AgF₁₂K₄Mg₃ (space group Im3̄m) by r²SCAN -> magnetization M 0.05 μB per atom
CoCrGaMn (space group Imm2) by r²SCAN -> magnetization M 0.00 μB per atom
K₂Ni₂Se₄U (space group P1̄) by r²SCAN -> magnetization M 0.00 μB per atom
Ca₂F₈Mo (space group C2/m) by r2SCAN+U -> magnetization M 0.18 μB per atom